Calculations on A-site-ordered spinel CuInCr4S8 (temperature: 300) with Boltzmann equation in the hybrid HSE06 yield a mean frequency-normalised phonon linewidth at 300 K from HSE06 Boltzmann transport of 0.95 % and an off-diagonal fraction κOD/κL at 300 K from phonon Boltzmann transport at the HSE06 level of 1.67 %. With Boltzmann equation in the hybrid HSE06, we obtain for AlMoF6 [R-3] (temperature: 300) a mean frequency-normalised phonon linewidth at 300 K from HSE06 Boltzmann transport of 2.03 % and an off-diagonal fraction κOD/κL at 300 K from phonon Boltzmann transport at the HSE06 level of 5.07 %. Calculations on monoclinic vanadium(IV) oxide [P21/c] (temperature: 300) with Boltzmann equation in the hybrid HSE06 yield a mean frequency-normalised phonon linewidth at 300 K from HSE06 Boltzmann transport of 3.40 % and an off-diagonal fraction κOD/κL at 300 K from phonon Boltzmann transport at the HSE06 level of 14.15 %. Calculations on CuCdGe3As5 [P1] (temperature: 300) with Boltzmann equation in the hybrid HSE06 yield a mean frequency-normalised phonon linewidth at 300 K from HSE06 Boltzmann transport of 1.11 % and an off-diagonal fraction κOD/κL at 300 K from phonon Boltzmann transport at the HSE06 level of 1.37 %.